Calculated properties

Crystal  Functional  Distance to the nearest Rh atom (at its lowest site) [Å]  Height above the clean surface's outermost atom (at its lowest site) [Å]  Bader charge (at its lowest site) [e]  Magnitude of its Hirshfeld spin moment (at its lowest site) [μB]  Energy in the hcp hollow less that in the fcc hollow [eV]
W/Rh(111) (single adatom, 3% biaxial compression)  PBEsol  2.28  1.78  0.73  0.00  -0.102